Simulation summary

* AlFeMnTa in F-43m: DFT-r2SCAN mean Bader atomic volume of tantalum 16.4 Å3, mean Bader atomic volume of manganese 14.7 Å3, mean Bader atomic volume of iron 15.5 Å3, mean Bader atomic volume of aluminum 10.7 Å3